First-principles data

[r2SCAN] a-InGaZnO4 (low density, 5.24 g/cc), O atom (bonded to 1 Ga and 2 Zn; 2.80 Å from the defect) at an O vacancy holding one H (charge +1; as H on metal; the missing O was bonded to 2 Ga and 1 Zn; nearest metals Ga at 1.9 Å, Zn at 2.7 Å, Ga at 3.1 Å, Zn at 3.2 Å and Ga at 3.3 Å) (remark: such values missed their lab check; a learned potential made the glass): C_Q(¹⁷O) = 5.75 MHz, quadrupole asymmetry parameter η = 0.48